Within MACE-MPA-0 (machine-learned potential), Cd2GaBiO6 in R3 is found to have an elastic stiffness constant C44 of 46.22 GPa, a Poisson's ratio (Hill) of 0.337, a polycrystalline longitudinal sound velocity of 5.114 km s⁻¹, a transverse elastic wave velocity in the polycrystal of 2.535 km s⁻¹ and a ΘD (elastic) of 362.1 K. Within PET-MAD-S 1.6 (machine-learned potential), α-Ta2C in P-3m1 is found to have an elastic stiffness constant C44 of 100.5 GPa, a Poisson's ratio (Hill) of 0.285, a polycrystalline longitudinal sound velocity of 5.244 km s⁻¹, a transverse elastic wave velocity in the polycrystal of 2.874 km s⁻¹ and a ΘD (elastic) of 397.5 K. Within MACE-MPA-0 (machine-learned potential), Ta3Au2 in I4/mmm is found to have an elastic stiffness constant C44 of 82.74 GPa, a Poisson's ratio (Hill) of 0.358, a polycrystalline longitudinal sound velocity of 4.009 km s⁻¹, a transverse elastic wave velocity in the polycrystal of 1.888 km s⁻¹ and a ΘD (elastic) of 242.4 K. Cd2Hg2SSe3 in P3m1 was studied in PBEsol, where its elastic stiffness constant C44 equals 12.23 GPa, its Poisson's ratio (Hill) equals 0.376, its polycrystalline longitudinal sound velocity equals 3.291 km s⁻¹, its transverse elastic wave velocity in the polycrystal equals 1.468 km s⁻¹ and its ΘD (elastic) equals 162.9 K. Within PET-OMat-S (machine-learned potential), Ba2Pd6SiAs in R-3m is found to have an elastic stiffness constant C44 of 20.31 GPa, a Poisson's ratio (Hill) of 0.373, a polycrystalline longitudinal sound velocity of 3.844 km s⁻¹, a transverse elastic wave velocity in the polycrystal of 1.728 km s⁻¹ and a ΘD (elastic) of 207.4 K. Within r2SCAN, LiLuNiGe in F-43m is found to have an elastic stiffness constant C44 of 68.59 GPa, a Poisson's ratio (Hill) of 0.259, a polycrystalline longitudinal sound velocity of 4.591 km s⁻¹, a transverse elastic wave velocity in the polycrystal of 2.620 km s⁻¹ and a ΘD (elastic) of 354.3 K. Within MACE-MPA-0 (machine-learned potential), Mn4Fe3Ni in I4/mmm is found to have an elastic stiffness constant C44 of 141.7 GPa, a Poisson's ratio (Hill) of 0.227, a polycrystalline longitudinal sound velocity of 5.375 km s⁻¹, a transverse elastic wave velocity in the polycrystal of 3.193 km s⁻¹ and a ΘD (elastic) of 465.0 K. Within SevenNet-l3i5 (machine-learned potential), Ca2Ti2O5 in P4/mmm (in the Sr2Ti2O5 lattice) is found to have an elastic stiffness constant C44 of 33.31 GPa, a Poisson's ratio (Hill) of 0.272, a polycrystalline longitudinal sound velocity of 6.519 km s⁻¹, a transverse elastic wave velocity in the polycrystal of 3.649 km s⁻¹ and a ΘD (elastic) of 508.8 K. Within SevenNet-0+D3(BJ) (machine-learned potential), Bi8Te3 in R-3m is found to have an elastic stiffness constant C44 of 25.82 GPa, a Poisson's ratio (Hill) of 0.354, a polycrystalline longitudinal sound velocity of 2.584 km s⁻¹, a transverse elastic wave velocity in the polycrystal of 1.227 km s⁻¹ and a ΘD (elastic) of 126.8 K. Ni5GaP in P4/mmm was studied in MACE-MPA-0 (machine-learned potential), where its elastic stiffness constant C44 equals 89.94 GPa, its Poisson's ratio (Hill) equals 0.322, its polycrystalline longitudinal sound velocity equals 5.842 km s⁻¹, its transverse elastic wave velocity in the polycrystal equals 2.994 km s⁻¹ and its ΘD (elastic) equals 440.1 K. CuAu-ordered In0.5Ga0.5Sb was studied in PBEsol, where its elastic stiffness constant C44 equals 31.43 GPa, its Poisson's ratio (Hill) equals 0.278, its empirical Vickers hardness estimate equals 3.683 GPa, its polycrystalline longitudinal sound velocity equals 3.749 km s⁻¹, its transverse elastic wave velocity in the polycrystal equals 2.080 km s⁻¹ and its ΘD (elastic) equals 218.4 K. NaCuSe in P63/mmc was studied in PBEsol, where its elastic stiffness constant C44 equals 13.81 GPa and its polycrystalline longitudinal sound velocity equals 4.002 km s⁻¹.